Calculated properties

Formula, System, Theory, Remark, eΦ at an adsorbate coverage of 9.4 per nm² [eV], Average Bader charge per adsorbate at a coverage of 9.4 nm⁻² [e], eΦ at an adsorbate coverage of 11.2 per nm² [eV], Average Bader charge per adsorbate at a coverage of 11.2 nm⁻² [e]
adsorbed CN layer on Si-terminated h-MoSi2(10-11), surface cell area 1.07 nm², rev-vdW-DF2, "the surface itself rearranges; at best metastable in rev-vdW-DF2; lies above a mixture of thinner and denser layers in rev-vdW-DF2; may be far too high, as forms that rebuild the surface were set aside", 7.42, -1.41, 8.06, -1.33